Calculated properties

C₇H₈Se [P2₁], at 1 GPa | DD-r²SCANH | calculated Eg: 5.45 eV
ScGa₃N₄ [P4̄3m] | HSE06 | calculated Eg: 3.65 eV
Ga₂Te₃ (gallium(III) telluride) [I4₁md], on the lattice of Al2Te3 | r²SCANh | calculated Eg: 1.66 eV; vs measured: unstrained Ga2Te3 (defect zincblende, F-43m): band gap = 1.35 eV
Cs₃RbK₂Bi₂ [P3m1] | r2SCAN | calculated Eg: 0.31 eV
RuPd₃Ge₄ [Pm] | r2SCAN | calculated Eg: 0.00 eV
InGa2TeSe2 [P3m1], at 1 GPa | M06-HF | calculated Eg: 5.40 eV
S (sulfur) [Cmcm] | HSE06+D3 | calculated Eg: 2.05 eV; vs measured: S (Fddd): band gap = 2.6 eV (300 K)
Ba2Cu2CoO2Se2 [I4/mmm] | r2SCAN | calculated Eg: 0.00 eV
chalcopyrite CdGeAs2 [I-42d], +1.5% biaxial strain in the (110) plane, other dimensions held | HSE06 | calculated Eg: 0.36 eV; vs measured: unstrained CdGeAs2 (I-42d): band gap = 0.53 eV
Ta4IrZn3 [Pmmm] | HISS | calculated Eg: 0.00 eV
Zr₄Se₃S [C2] | GFN1-xTB (tight binding) (remark: doubtful: so small a gap may close between the k-points) | calculated Eg: 0.06 eV
Zn2Sb2O7 [C2/m], +1.2% uniaxial strain along [001] | r²SCAN50 | calculated Eg: 6.86 eV